We ran B2GP-PLYP-D3(BJ)//ωB97X-D3(BJ) on the gas-phase dissociative electron attachment e⁻ + SiClBrI → SiBrI + Cl⁻ (remark: not checked against measurements) and found that its 0 K thermochemical limit for the reaction is -0.60 eV.
We ran ωB97X-D3(BJ) on gaseous MnMe(CO)⁻ (quartet, anion of: carbonyl(methyl)manganese) and found that its q_Hirshfeld(Mn) is -0.14 e, its q_Hirshfeld(CH₃) is -0.43 e, its Hirshfeld partial charge on the carbonyl (CO) ligand is -0.43 e, its Mn Hirshfeld spin population is 3.59, its Hirshfeld spin population on the methyl ligand is -0.02 and its Hirshfeld spin population of the CO ligand is -0.57.
We ran HSE06 (relaxed in HSE06) on amorphous indium zinc oxide (In:Zn = 1:2 in atomic ratio) with interstitial hydrogen (156-atom supercell, sample 2, EF at the CBM, referenced to ½H2) (remark: a learned potential made the glass; not checked against measurements) and found that its defect formation energy at the lowest-energy site (q = -1, only the hydride counted for q = -1) is 0.87 eV and its defect formation energy at the lowest-energy site (q = -1, OH beside two trapped electrons) is 0.12 eV.
When a surface Rh atom (bonded to 9 Rh, and to Cl and Si of the adsorbate; 0.1 Å above the adsorbate-free surface's top heavy atom; one of 2 alike) beside reacted Si2Cl6 (split into 2 × Cl2Si (on Rh) and 2 × Cl (on Rh)) on adsorbate-free Rh(111) (at a coverage of 1.01/nm²) is calculated with r²SCAN ΔSCF on r²SCAN+rVV10 geometries (remark: its lab check passed, but had no case like this; other products may be lower), the Rh 3d5/2 core-level binding energy (CLBE, Fermi-level reference, aligned to one measured peak) is 306.89 eV, the ΔBE(Rh 3d5/2) vs. the substrate peak is -0.33 eV, the initial-state part of BE(Rh 3d5/2) − BE(substrate Rh 3d5/2) is -0.39 eV and the final-state (screening) contribution to the Rh 3d5/2 binding energy shift from the substrate line is 0.06 eV.
We ran ωB97M-V//ωB97X-D3(BJ) on the gas-phase dissociative ionization e⁻ + IrCp(C2Me2)(CO) → IrCp(CO)⁺ + MeC≡CMe + 2 e⁻ (C2Me2: 2-butyne) (remark: not checked against measurements) and found that its 0 K thermochemical limit for the reaction is 9.34 eV.
We ran DD-PBE0 on HSE06 geometries on Li incorporated on the Zn sublattice neighboring N incorporated on the O sublattice in IGZO (InGaZnO4) (P2/m) (Ga and Zn ordered in rows, charge +1, spin 1/2, on the O site with 2 Ga and 2 Zn at a mean 2.03 Å, about C1 symmetry, nucleus: In with 6 O at 2.09 to 2.28 Å, 3.02 Å from the atom with the most spin) (remark: this charge is never the stable one) and found that its indium-115 quadrupole coupling constant eQV_zz/h is 127 MHz and its local spin population from Voronoi analysis is 0.000 electrons.
When an H atom (neighbours Ga at 1.60 Å (which has 3 O), Ga at 1.97 Å (4 O); nearest O at 2.30 and 2.52 Å) at an O vacancy holding one H (charge 0; as H on metal; the missing O was bonded to 3 Ga; nearest metals Ga at 1.8 Å, Ga at 1.9 Å, Ga at 2.3 Å, Zn at 3.1 Å and Zn at 3.2 Å) in amorphous gallium zinc oxide with an atomic Ga:Zn ratio of 1:1 is calculated with DFT-r2SCAN (remark: a learned potential made the glass; this form is never the stable one in HSE06), the local s spin magnetization inside the PAW sphere is 0.002 electrons.
We ran HISS on amorphous indium zinc oxide (In:Zn = 1:1 in atomic ratio) with interstitial oxygen (at a site where it rests at charge 0 as a peroxide ion, with O bonded to Zn at 2.16 Å, In at 2.18 Å, In at 2.30 Å, and O bonded to Zn at 2.16 Å, In at 2.16 Å, In at 2.39 Å, Fermi level at the conduction band minimum, against ½O2) (remark: a learned potential made the glass; not checked against measurements, and a related check on crystals missed; one site in one model) and found that its formation energy in charge state 0 is 0.87 eV and its formation energy in charge state -2 is -1.32 eV.
We ran RPBE ΔSCF on r²SCAN+rVV10 geometries on a C atom (bonded to 2 H, N and C; one of 4 alike) of gaseous bis(diethylamino)silane (SiH2(NEt2)2) (molecule in vacuo) and found that its C 1s photoelectron peak position on a vacuum-referenced binding-energy scale calibrated with one experimental line is 291.06 eV and its C 1s binding energy shift relative to C bonded to 4 H in gas-phase CH4 is 0.22 eV.
When polar orthorhombic (Pca21) HfO2 with Nb on 3.12% of the cation sites and N on 1.56% of the anion sites (σ = 0, Hf31NbO63N SQS (one configuration), homogeneous P reversal through P4_2/nmc) is calculated with HSE06 on r²SCAN+rVV10 geometries, the calculated band gap (at the transition state) is 4.90 eV.
We ran r²SCAN-D4//ωB97X-D3(BJ) on the gas-phase dissociation C6H5Br → C6H4Br (SMILES Brc1[c]cccc1) + H (parent molecule: bromobenzene) (remark: not checked against measurements) and found that its D_0 is 4.62 eV.
We ran r²SCAN+rVV10 on a shorted capacitor of polar (Pca21) Hf0.5Zr0.5O2 (001) between O-ended IrO2(100) electrodes (8 cation planes thick, ordered alloy, rutile IrO2 strained to fit the film, abrupt single-domain model, polarization counted from cubic fluorite, polarized from bottom to top, with one O moved from the film's outermost layer into the electrode at the bottom interface, one per 79 Å², neutral cell, planes counted from the interface that the polarization points away from) (remark: not checked against measurements; the defect is spread over several sites; the film became distorted at an interface) and found that its mean cation Bader charge q_Bader in cation plane 1 is 2.63 e, its mean cation Bader charge q_Bader in cation plane 2 is 2.67 e, its mean cation Bader charge q_Bader in cation plane 3 is 2.67 e, its mean cation Bader charge q_Bader in cation plane 4 is 2.67 e, its mean cation Bader charge q_Bader in cation plane 5 is 2.67 e and its mean cation Bader charge q_Bader in cation plane 6 is 2.67 e.
We ran r²SCAN + Boltzmann transport with a constant mean free path on L12 scandium trialuminide (structure optimized with r2SCAN) (remark: not checked against measurements) and found that its orbital contribution to the transverse MR ratio (3-axis avg., B·λ = 100 T·nm) is 0.44 %, its orbital contribution to the transverse MR ratio (3-axis avg., B·λ = 1000 T·nm) is 18 %, its longitudinal Lorentz-force magnetoresistance Δρ/ρ0 (three-axis mean, B × mean free path = 100 T nm) is 0.30 % and its longitudinal Lorentz-force magnetoresistance Δρ/ρ0 (three-axis mean, B × mean free path = 1000 T nm) is 12 %.
When Co on Si's site in 3C-SiC (F-43m) (charge +1, no free-carrier scattering, 1e20 defects/cm³) is calculated with PBEsol (partly with r²SCAN force constants) + T-matrix and Boltzmann transport (remark: the same calculation in r2SCAN missed its lab check on dopants that give free carriers; may not be converged in the phonon mesh; from a small supercell, whose images affect the defect strongly), the κL (300 K, defect mass perturbation only) is 292 W m⁻¹ K⁻¹.
When the reaction O-H* + BCl3 → O-BCl2* + HCl on a-HfO2 slab with 6.7 surface OH per nm² (cell footprint 1.19 nm²) is calculated with ωB97M-V//r²SCAN+rVV10 (remark: r2SCAN+rVV10 missed its lab check on barriers; includes a surface proton's move; one patch of a glass that a learned potential made; the products lie above the transition state; the saddle covers only an earlier part of the step), the ΔE‡ (from the adsorbed state) is 0.34 eV.
We ran rev-vdW-DF2//r²SCAN+rVV10 on the reaction Hf(NMe2)4 → C8H23HfN4* + H* (by C-H scission; Hf(NMe2)4 = tetrakis(dimethylamido)hafnium) at a full inhibitor layer of hexamethyldisilazane (bound by SiMe3(NHSiMe3) → Si2C6H18N* + ½ H2; 1.9 per nm²), less one molecule per cell, on clean ruthenium (0001) surface (cell footprint 1.57 nm²) (remark: not checked against measurements; other bonds change too) and found that its transition-state level, with the zero of energy at the separated reactants is -1.48 eV, its ETS(inhibited) − ETS(uninhibited), each at its best site is 1.36 eV and its final-state energy with products adsorbed, relative to reactants at infinite separation is -2.31 eV.
When Cu incorporated on the Al sublattice in α-alumina (R-3c) (defect charge -2, Cu in a relaxed off-site position, scattering by free carriers excluded, 1e20 defects per cm³, at 300 K within the RTA) is calculated with HSE06 (partly with r²SCAN force constants) + T-matrix and Boltzmann transport (remark: the same calculation in r2SCAN missed its lab check on dopants that give free carriers; the defect's scattering is probably a little low; may not be converged in the phonon mesh), the phonon frequency at 50% cumulative lattice thermal conductivity is 4.5 THz and the MFP at the 50% point of the phonon thermal conductivity accumulation function is 40 nm.
When the gas-phase dissociative electron attachment e⁻ + SnF4(OMe2) → SnF3(OMe2) + F⁻ is calculated with r²SCAN-D4//ωB97X-D3(BJ) (remark: not checked against measurements), the 0 K thermochemical limit for the reaction is 1.43 eV.
We ran HSE06 ΔSCF on r²SCAN+rVV10 geometries on a Cl atom (in Cl3Zr; bonded to Zr) of the adsorbed product of the step O-H* + ZrCl4 → O-ZrCl3* + HCl on hydroxylated wurtzite ZnO(0001) surface with 5.6 OH per nm² in bridge sites (at a coverage of 0.92/nm²) (remark: its lab check passed, but had no case like this; the slab has an unscreened polarization field; the slab's own field lowers the top's lines by roughly 0.2 eV against the substrate's; the product may have lower forms) and found that its BE(Cl 2p3/2) relative to E_vac of the surface prior to adsorption (single-line experimental calibration) is 201.84 eV.
When gaseous RhCl2(OH) (name: dichloro(hydroxo)rhodium) is calculated with binary-encounter-Bethe (BEB) theory on Hartree-Fock orbitals with an ωB97M-V threshold (remark: not checked against measurements; Hartree-Fock's electronic state may differ from DFT's; a ground state's spin is unsure), the total ionization cross section at an incident electron energy of 100 eV is 11.9 Å², the total ionization cross section at an incident electron energy of 200 eV is 9.79 Å², the total ionization cross section at an incident electron energy of 500 eV is 5.92 Å² and the total ionization cross section at an incident electron energy of 1000 eV is 3.63 Å².
We ran r²SCAN ΔSCF on an O atom (of a hydroxyl; neighbours Zn at 2.04 Å (which has 5 O), In at 2.13 Å (6 O), In at 2.47 Å (4 O); H at 0.985 Å; 0.98 Å from the defect) at interstitial H (charge -1; as a hydroxyl; nearest metals Zn at 2.4 Å, In at 2.5 Å, In at 2.6 Å, In at 2.9 Å and In at 3.1 Å) in amorphous InGaZnO_x (In/Ga/Zn molar ratio 5/1/3) (remark: a learned potential made the glass; it may ionize in a larger cell; metals trap two of the electrons, and in HSE06 such forms are almost never as stable as charge +1; includes a lasting rearrangement of the glass; without the cell's charged background, about 0.2 eV higher per unit of positive charge) and found that its O 1s BE shift vs. mean O BE of the defect-free film is 1.18 eV.
When Ti on Y's site in cubic Y2O3 (Ia-3) (charge +1, on the Y site with 6 O at 2.28 Å, atom: O with 1 Ti at 2.03 Å and 3 Y at 2.32 to 2.37 Å, 2.0 Å from the defect) is calculated with PBEsol ΔSCF on r²SCAN geometries (remark: such values missed their lab check), the change in oxygen 1s binding energy from its perfect-crystal value is 0.35 eV.
We ran r²SCAN+rVV10 on wurtzite GaN with Ge on 6.25% of the cation sites and compensating vacancies on 2.08% of the cation sites (stress-free, one quasi-random Ga44Ge3N48 cell, uniform polarization reversal through the layered hexagonal structure) and found that its volume per cation at the transition state is 22.13 Å³, its c/a ratio at the transition state is 1.432 and its calculated band gap (at the transition state) is 1.67 eV.
When zirconium diboride (ZrB2) (P6/mmm) (AlB2 structure, sheared on the (10-10) plane in the [0001] direction, all other stresses zero) is calculated with DFT-r2SCAN, the minimum acoustic wave modulus ρv_min² (24.5% shear strain) is 70.0 GPa.